Simulation summary

Formula & System & Functional & Remark & Shift of the vacuum level from the unmodified surface (against the potential deep in the slab) [eV] \\
\hline
β-Si3N4(10-10) with 4.5 NH2 and 4.5 NH per nm², after adsorbing 6.0 HCl per nm² & 1.32 nm² cell & rev-vdW-DF2//r2SCAN+rVV10 & - & 1.10 \\
diamond(100)-(2×1), with one H on each dimer atom, after adsorbing 1.0 HF per nm² & 1.01 nm² cell & rev-vdW-DF2//r2SCAN+rVV10 & a rebuilt layer, which a real surface needn't reach; r2SCAN+rVV10 missed its lab check on level shifts & 0.24 \\
pristine monoclinic ZrO$_2$($\bar{1}$11) slab after adding 3.0 HCl per nm² as adsorbate & lateral cell area of 1.33 nm² & RPBE//r2SCAN+rVV10 & a rebuilt layer, which a real surface needn't reach & 0.41 \\
AlN(10$\bar{1}$0) carrying 8.6 × 10¹⁴ HCl cm⁻² on a termination of one OH per top Al and one H per top N & lateral cell area of 0.93 nm² & rev-vdW-DF2//r2SCAN+rVV10 & a rebuilt layer, which a real surface needn't reach; the starting surface has a lower form & 0.62 \\
H-passivated Ge(111) slab, one H per top Ge atom, with 1.6 HCl per square nanometre adsorbed on it & lateral cell area of 1.25 nm² & HSE06//r2SCAN+rVV10 & a rebuilt layer, which a real surface needn't reach; r2SCAN+rVV10 missed its lab check on level shifts & 0.75 \\
clean GaAs(110) surface after uptake of 17.7 Br atoms/nm² & lateral cell area of 1.35 nm² & RPBE//r2SCAN+rVV10 & a lower structure may exist; a rebuilt layer, which a real surface needn't reach; r2SCAN+rVV10 missed its lab check on level shifts & 0.60 \\
GaN(10$\bar{1}$0) carrying 6.1 × 10¹⁴ HCl cm⁻² on a termination of one NH$_2$ per top Ga and one H per top N & lateral cell area of 0.99 nm² & r2SCAN+rVV10 & - & 1.14 \\
initially bare bixbyite Y2O3(111), after adsorbing 1.5 HBr per nm² & 1.94 nm² cell & RPBE//r2SCAN+rVV10 & - & 0.34 \\
originally bare rutile-type SnO$_2$(110) slab with 2.3 O nm⁻² removed and 2 Br added in place of each & lateral cell area of 1.29 nm² & HSE06//r2SCAN+rVV10 & sensitive to the slab's thickness & 0.06 \\
initially bare Si(111), with adatoms and rest atoms (2×2), after adsorbing 3.9 HCl per nm² & 1.53 nm² cell & RPBE//r2SCAN+rVV10 & a rebuilt layer, which a real surface needn't reach; r2SCAN+rVV10 missed its lab check on level shifts & 0.35 \\
hexagonal La$_2$O$_3$(0001), originally bare, with an adsorbed HBr density of 11.6 nm⁻² & lateral cell area of 1.20 nm² & RPBE//r2SCAN+rVV10 & a rebuilt layer, which a real surface needn't reach & 2.00 \\
InGaZnO$_4$ (amorphous, initially bare) after HF adsorption to a surface coverage of 3.4 per square nanometer & lateral cell area of 1.16 nm² & RPBE//r2SCAN+rVV10 & a rebuilt layer, which a real surface needn't reach; one patch of a glass that a learned potential made & -0.10 \\
α-quartz SiO2(10-10) with 7.6 vicinal silanols per nm², after replacing 2.3 OH per nm² by F & lateral cell area of 1.31 nm² & RPBE//r2SCAN+rVV10 & - & -0.05 \\
initially bare anatase TiO2(001), after adsorbing 5.5 HCl per nm² & 1.28 nm² cell & HSE06//r2SCAN+rVV10 & a rebuilt layer, which a real surface needn't reach; the starting surface has a lower form & 0.89 \\
4H-SiC(000-1), with one H on each top C atom, after adsorbing 6.1 H per nm² & 0.98 nm² cell & rev-vdW-DF2//r2SCAN+rVV10 & a rebuilt layer, which a real surface needn't reach; on the hexagonally stacked one of this polytype's two terraces; r2SCAN+rVV10 missed its lab check on level shifts & 0.38 \\
O-covered buckled-dimer Si$_{0.5}$Ge$_{0.5}$(100)-p(2×2) (0.8 O per nm², starting from the bare surface) & lateral cell area of 1.23 nm² & r2SCAN+rVV10 & a rebuilt layer, which a real surface needn't reach; one random arrangement of the alloy; this method missed its lab check on level shifts & 0.01 \\